When a two-dimensional crystal of epsilon-indium monoselenide (3 monolayers) is calculated with PBE+D3(BJ), the mean distance to the nearest neighbour is 2.662 Å, the height between the outermost atoms is 21.98 Å and the mean spacing of the layers is 8.303 Å.